Computed values

According to MACE-MPA-0 (machine-learned potential), the Ca_{Sr} defect (next to 1 Au and 2 Pd) in AuPd5Sr8 (No. 82) (site fraction 1/16) has a ΔE_sub of -0.03 eV.